DFT results

Task: estimate the GGA-PBEsol result for cubic Nb<sub>3</sub>W in Pm-3n (under +2.25% shear between [001] and [110]).
Answer: density of states within about 0.2 eV of the Fermi energy 1.203 states/eV per atom, ΔE vs. the undeformed cell 0.043 meV per atom and shearing stress (τ) 0.150 GPa

Task: estimate the GGA-PBEsol result for hexagonal AlAu in P-6m2.
Answer: density of states within about 0.2 eV of the Fermi energy 0.291 states/eV per atom, average electron speed at the Fermi level 11.37 10⁵ m/s, c<sub>11</sub> 98.70 GPa, c<sub>12</sub> 112.8 GPa, c<sub>13</sub> 99.24 GPa and c<sub>33</sub> 224.2 GPa

Q: What does GGA-PBEsol give for cubic GeV in P2<sub>1</sub>3?
A: The density of states within about 0.2 eV of the Fermi energy is 0.533 states/eV per atom.

Task: estimate the N12 result for MnCo4Pd in P2/m.
Answer: density of states within about 0.2 eV of the Fermi energy 1.031 states/eV per atom, spin polarization around the Fermi energy -47.21 % and largest on-site spin moment 2.964 Bohr magnetons

Task: estimate the GGA-PBEsol result for orthorhombic AlNi<sub>2</sub> in Cmc2<sub>1</sub> (2.5 GPa).
Answer: density of states within about 0.2 eV of the Fermi energy 0.740 states/eV per atom

Q: What does DFT-LDA give for rock-salt SnAs in Fm-3m (at 2 GPa)?
A: The density of states within about 0.2 eV of the Fermi energy is 0.298 states/eV per atom and the average electron speed at the Fermi level is 15.57 10⁵ m/s.

Task: estimate the r2SCAN meta-GGA result for hexagonal GaPbTi<sub>4</sub> in P-6m2.
Answer: density of states within about 0.2 eV of the Fermi energy 0.925 states/eV per atom

Q: What does r2SCAN meta-GGA give for tetragonal AuHf<sub>2</sub>Ta in P4/mmm?
A: The density of states within about 0.2 eV of the Fermi energy is 0.824 states/eV per atom, the average electron speed at the Fermi level is 4.236 10⁵ m/s, the direction-averaged Drude plasma frequency is 4.917 eV, the bare in-plane plasma frequency ω<sub>p</sub>,ab is 5.433 eV, the intraband plasma frequency ω<sub>p</sub> (E ∥ c) is 3.672 eV and the ρλ product along [001] is 15.64 10⁻¹⁶ Ω m².

Task: estimate the rVV10 result for rhombohedral S<sub>2</sub>Ta in R-3m (uniaxially strained by -0.8% along [1-100]).
Answer: density of states within about 0.2 eV of the Fermi energy 0.534 states/eV per atom, average electron speed at the Fermi level 4.975 10⁵ m/s, ΔE vs. the undeformed cell 0.572 meV per atom and uniaxial stress (tension positive) -1.169 GPa

Q: What does DFT-LDA give for cubic CaF<sub>6</sub>NaRb<sub>2</sub> in Fm-3m (remark: doubtful: a missing or small moment may come from starting with too little spin, or none)?
A: The density of states within about 0.2 eV of the Fermi energy is 1.981 states/eV per atom.

Task: estimate the DFT-LDA result for La4RuIr in Cmmm.
Answer: density of states within about 0.2 eV of the Fermi energy 0.679 states/eV per atom

Q: What does BEEF-vdW give for SrAg2GaAl in Imm2?
A: The density of states within about 0.2 eV of the Fermi energy is 0.432 states/eV per atom.

Task: estimate the r2SCAN meta-GGA result for tetragonal Pt<sub>2</sub>YZn in P4/mmm.
Answer: density of states within about 0.2 eV of the Fermi energy 0.423 states/eV per atom, average electron speed at the Fermi level 6.502 10⁵ m/s, direction-averaged Drude plasma frequency 5.920 eV, bare in-plane plasma frequency ω<sub>p</sub>,ab 5.072 eV, intraband plasma frequency ω<sub>p</sub> (E ∥ c) 7.328 eV and direction-averaged resistivity scaling figure of merit (ρ<sub>0λ</sub>) 11.17 10⁻¹⁶ Ω m²

Q: What does DFT-LDA give for orthorhombic RuW<sub>3</sub> in Immm?
A: The density of states within about 0.2 eV of the Fermi energy is 0.842 states/eV per atom and the average electron speed at the Fermi level is 4.142 10⁵ m/s.

Q: What does SCAN give for rhombohedral Al<sub>4</sub>PtSi in R-3m?
A: The density of states within about 0.2 eV of the Fermi energy is 0.290 states/eV per atom.

Q: What does DFT-LDA give for FeCo2Ga in Fm-3m?
A: The density of states within about 0.2 eV of the Fermi energy is 0.363 states/eV per atom, the average electron speed at the Fermi level is 4.975 10⁵ m/s, the spin polarization around the Fermi energy is 26.62 % and the largest on-site spin moment is 2.658 Bohr magnetons.

Task: estimate the rev-vdW-DF2 result for Hf3S2Se2Te2 in P3m1.
Answer: density of states within about 0.2 eV of the Fermi energy 0.222 states/eV per atom

Q: What does OFR2 give for ZrNi5As in P4/mmm (on the lattice of ZrPd5As)?
A: The density of states within about 0.2 eV of the Fermi energy is 0.600 states/eV per atom.

Q: What does DFT-LDA give for tetragonal PbSi<sub>5</sub>Sn<sub>2</sub> in P-42m (uniaxially strained by -2.25% along [001])?
A: The density of states within about 0.2 eV of the Fermi energy is 0.016 states/eV per atom, the ΔE vs. the undeformed cell is 3.297 meV per atom and the uniaxial stress (tension positive) is -1.835 GPa.

Task: estimate the r2SCAN meta-GGA result for ZrCuIn5 in P4/mmm.
Answer: density of states within about 0.2 eV of the Fermi energy 0.429 states/eV per atom

Task: estimate the HSE06 hybrid DFT result for YB2 in I4/mmm.
Answer: density of states within about 0.2 eV of the Fermi energy 0.450 states/eV per atom and average electron speed at the Fermi level 6.292 10⁵ m/s

Q: What does DFT-LDA give for hexagonal AlSi<sub>3</sub>Sr<sub>2</sub> in P-6m2 (at the lattice parameters of Sr<sub>2</sub>Ga<sub>3</sub>Al) (remark: doubtful)?
A: The density of states within about 0.2 eV of the Fermi energy is 0.481 states/eV per atom.

Task: estimate the DFT-LDA result for orthorhombic In<sub>2</sub>LaPdSi in Imm2.
Answer: density of states within about 0.2 eV of the Fermi energy 0.255 states/eV per atom

Q: What does r2SCAN meta-GGA give for hexagonal CNbSnV in P-6m2?
A: The density of states within about 0.2 eV of the Fermi energy is 0.564 states/eV per atom.